DFT results

Within PBEsol, perovskite yttrium chromite (+2% biaxial strain in the (100) plane, other dimensions held) (remark: not the ground state) is found to have a net moment of 0.6 μB per atom.